Computed values

| Compound | System | Method | Remark | Result |
|---|---|---|---|---|
| ZrCp(NMe2)3 adsorbed on α-cristobalite SiO2(101) with 4.9 F per nm² | molecular adsorption, coverage 0.61 nm⁻² | r2SCAN+rVV10 | at best metastable, as a reacted form is lower in r2SCAN+rVV10 | shortest non-bonded adsorbate Zr to surface F distance 3.48 Å; largest Zr-C bond length change, adsorbed minus free molecule -0.045 Å; largest Zr-N bond length change, adsorbed minus free molecule 0.026 Å |
| ZrCl$_4$ adsorbed on TiN(111) with F occupying all sites of the next N layer | molecular adsorption, coverage 1.08 nm⁻² | r2SCAN+rVV10 | an idealized termination; at best metastable, as a reacted form is lower in r2SCAN+rVV10 | shortest non-bonded adsorbate Zr to surface F distance 3.37 Å; largest Zr-Cl bond length change, adsorbed minus free molecule -0.004 Å |